Calculated properties

We ran r2SCAN+rVV10 on Ag(110) deposited on CuGaTe₂(110) and found that its shortest film–substrate distance is 2.48 Å and its interface dipole is -0.424 eV.

When NbIr₃(100) deposited on TiTe₂(0001) is calculated with r2SCAN+rVV10, the interface separation energy is 1.93 J/m2, the shortest film–substrate distance is 2.56 Å and the contact potential difference Φ(NbIr₃) − Φ(TiTe₂) is 0.0709 eV.